| compound | symmetry | case | theory | result |
|---|---|---|---|---|
| TaSi2 | #180 | interstitial niobium (Nb_i) diffusion | r2SCAN meta-GGA | μ(Nb) at the transition state 0 Bohr magnetons; transition-state relaxation volume 25.2 Å3; closest Nb-Si contact in the saddle-point configuration 2.36 Å; closest Nb-Ta contact in the saddle-point configuration 2.54 Å |
| Ti5Si3 | P63/mcm | Nb on Si's site | r2SCAN meta-GGA | atomic magnetic moment of niobium 0 Bohr magnetons; relaxation volume ΔV_rel 7.5 Å3; shortest Nb-Ti interatomic distance 2.61 Å; shortest Nb-Si interatomic distance 2.81 Å |